{"compound": "H-passivated Si(001)-(2×1) with +3.0% biaxial in-plane strain", "system": "reaction BH3(g) + H* → BH2* + H2(g) (exchange with a surface group; the two bonds swap partners) at a surface Si atom, 2.51 nm² cell", "method": "ωB97M-V//r2SCAN+rVV10 with a CCSD(T) cluster correction", "remark": "not checked against measurements; a higher saddle may lie on the way; the saddle covers only a later part of the step", "ΔE‡ (from the adsorbed state) [eV]": 0.64, "TS energy vs. separated reactants [eV]": 0.02, "reverse activation energy from the adsorbed products [eV]": 0.02, "overall activation energy, largest rise from any state to a later one, with desorption included [eV]": 0.68}
{"compound": "α-cristobalite SiO2(101) with 4.9 single silanols per nm²", "system": "etch step (*O)2SiF2 + COF2(g) → (*O)SiF3 + *OCOF (COF2 breaking the Si-O back bond; once the site has reacted with 1 HF), 1.63 nm² cell", "method": "RPBE//r2SCAN+rVV10", "remark": "r2SCAN+rVV10 missed its lab check on barriers", "barrier height ΔE‡ above the adsorbed pre-reaction complex [eV]": 2.24, "ETS (relative to separated reactants) [eV]": 2.24, "reverse activation energy [eV]": 1.69}
{"compound": "otherwise H-covered Si(001)-2×1, with its top three layers of Ge", "system": "reaction Cl* + H* → HCl(g) (recombinative desorption) at the two atoms of one dimer (Ge-Cl and Ge-H), 2.36 nm² cell", "method": "HSE06-D3(BJ)//r2SCAN+rVV10 with a ωB97M-V cluster correction", "remark": "r2SCAN+rVV10 missed its lab check on barriers", "activation barrier [eV]": 2.00, "reverse activation energy from the adsorbed products [eV]": 0.19, "overall activation energy, largest rise from any state to a later one, with desorption included [eV]": 2.14}